Formula, System, Functional, Remark, Result
bare Ge(100) p(2×2) surface with tilted dimers, "O atom (in ClMoO2; bonded to Mo) of the adsorbed product of the step MoO2Cl2 → MoO2Cl* + Cl*, θ = 0.78 nm⁻²", r2SCAN on r2SCAN+rVV10 geometries, "the product may have lower forms; less sure, as electrons probably drifted into a level that the hole pulls down", "final-state Bader charge of O, including the core-hole charge -0.57 e; Bader electrons gained by the adsorbate upon core-hole creation (overestimates the charge transfer) 0.62"
"aqueous conversion of [Sc(NH3)(H2O)7]³⁺ (square antiprismatic, singlet) to [Sc(NH3)(H2O)6]³⁺ (capped trigonal prismatic, singlet)", H₂O(l) used to balance the equation, r2SCAN-D4/SMD//B3LYP-D4 with no outer waters, not checked against measurements, ΔG° at 25 °C -5.8 kJ/mol
InGaZnO4 in the amorphous state, "In atom (bonded to 5 O at 2.06 to 2.28 Å), non-defective cell, melt-quench realization 2", r2SCAN with semicore states, "such values missed their lab check, which had only other elements; a learned potential made the glass; the sign means little, as η is near 1", ¹¹⁵In quadrupole coupling C_Q (eQV_zz/h) 205 MHz
dissociation step *CH2CH → *CH2 + *CH on the (111) facet of Cu, -, r2SCAN+rVV10//rev-vdW-DF2, the same calculation in rev-vdW-DF2 missed its lab check, transition-state energy relative to the adsorbed reactant 1.58 eV
dissociative electron attachment to gas-phase HNCO yielding H⁻ and NCO, parent molecule: isocyanic acid, ωB97M-V//ωB97X-D3(BJ), not checked against measurements, thermochemical onset at 0 K 3.94 eV
gas-phase protolysis CoCp2 + HCOOH → Co(HCOO)Cp + CpH, -, ωB97X-D3(BJ), -, "R_Co–C (reacting bond in reactant 1) 2.08 Å; Co-C Mayer BO (reacting bond, reactant 1) 2.18; q(Co) (Hirshfeld, reactant 1) 0.12 e; reacting H-O bond distance in reactant 2 0.97 Å; second-reactant Mayer bond order for the H–O bond that undergoes reaction 0.95"
"cleavage of hydrogen from surface-bound CH3N, with CH2N and H both staying adsorbed, on Al3Ta(110) terminated by aluminum", -, RPBE//rev-vdW-DF2, not checked against measurements, ΔE_rxn (species adsorbed separately) 1.14 eV
"bare α-quartz SiO2(0001), closed by siloxane bridges", "recoil ejection of O from the surface, kick 25° from the outward normal at a random open azimuth to the O atom, which has 2 O-Si bonds to the surface and is outermost, 1.44 nm² cell at 0 K", r2SCAN molecular dynamics, not checked against measurements, minimum recoil energy for ejection 11.0 eV; recoil-threshold to frozen-atom-removal energy ratio 1.22
Be-doped wurtzite GaN with 18.8% cation substitution and compensating N vacancies on 6.25% of N sites, "stress-free, single Ga39Be9N45 special quasirandom structure, collective polarization reversal through the hexagonal-BN-like intermediate", DFT-LDA, the same calculation in r2SCAN+rVV10 missed its lab check; real films switch at far lower fields, "forward intrinsic coercive field (maximum-slope estimate from the switching path) 48.7 MV/cm; Ec,int from the path's maximum slope, backward direction 44.0 MV/cm"
a-InGaZnO (In:Ga:Zn = 3:1:1), nearest metal to an H on metal at an O vacancy holding one H (charge +1), LAK on r2SCAN geometries, "such values missed their lab check, which had only other elements; a learned potential made the glass; some sites include a lasting rearrangement of the glass", "mean abs(C_Q) of ¹¹⁵In over 5 sites where the atom is In 221 MHz; smallest ¹¹⁵In NMR quadrupolar coupling magnitude C_Q among 5 sites where the atom in question is indium 116 MHz; ¹¹⁵In quadrupole coupling e²qQ/h (C_Q), largest magnitude among 5 sites occupied by In 360 MHz; ¹¹⁵In NQCC (C_Q) magnitude scatter (1σ, N = 5 In sites) 115 MHz"
second intermediate in the aqueous cleavage of the Si-N bond of Si(CH2SiH3)(OH)2-NHSiH3 (a cluster model of SiCN) by water (helped by H3PO4), "3 further explicit waters, etchant at 1 mol/L, associative path; at this point: adduct", ωB97M-V/SMD//B3LYP-D4, -, Wiberg bond order between the central Si and the leaving N 0.34; central Si atomic charge (IAO) 1.74 e; partial charge on the leaving nitrogen from intrinsic atomic orbital analysis -0.94 e
the Σ3 (111)[1-10] symmetric tilt grain boundary in CsCl-type NiAl, "pulled along its normal at 0 K with the lateral lattice held, 32-site bicrystal 4.0 Å across at its narrowest with boundaries 14 Å apart, 450 eV cutoff, strain counted from the clean bicrystal's length, tension positive", DFT (PBEsol), -, normal stress under 0% tensile strain 0.0 GPa; normal stress under 3% tensile strain 8.1 GPa; normal stress under 6% tensile strain 14.1 GPa; normal stress under 9% tensile strain 18.3 GPa; normal stress under 12% tensile strain 21.2 GPa; normal stress under 15% tensile strain 23.3 GPa